First-principles data

Formula & Symmetry & Case & Theory & net magnetic moment μ [μB/atom] \\
\hline
CoCuAl$_2$ & P4/mmm, #123 & +1.5% uniaxial strain along [100], other dimensions held & AM05 & 0.07 \\